Computed values

- 2H-strontium nickelate: r2SCAN+U+rVV10 formation energy per atom -1.86 eV atom⁻¹